Simulation summary

crystal  functional  cell volume per atom [Å³ per atom]
CaAl2Si2-type BaMg2As2  r²SCAN  27